Simulation summary

formula	system	theory	remark	mean O 1s core-level binding-energy shift over 63 sites (relative to the O mean in the defect-free film) [eV]	lowest O 1s core-level shift among 63 sites, relative to the mean O 1s binding energy of the defect-free film [eV]	XPS binding-energy shift of O 1s from the oxygen average in the defect-free film (highest value among 63 sites) [eV]	ΔE_B(O 1s) relative to the O average in the defect-free film (mean of the 4 sites coordinated to 2 Ga) [eV]	mean O 1s binding-energy shift of the 3 sites coordinated by 2 Ga and 1 Zn, referenced to the mean for O in the defect-free film [eV]	mean O 1s binding-energy shift of the 7 sites coordinated by 1 Ga and 1 Zn, referenced to the mean for O in the defect-free film [eV]
amorphous form of InGaZnO4	hydroxyl's O at interstitial H (charge -1; with two electrons trapped on metals)	r2SCAN ΔSCF	a learned potential made the glass; without the cell's charged background, about 0.2 eV higher per unit of positive charge; some sites may ionize in a larger cell; some sites aren't minima in HSE06; most sites include a lasting rearrangement of the glass; most sites are probably less stable than at charge +1	1.09	0.00	2.18	1.46	1.04	0.83